First-principles data

1. Sr3CdPtO6 (R-3c): HSE06 computed minimum direct band gap 4.022 eV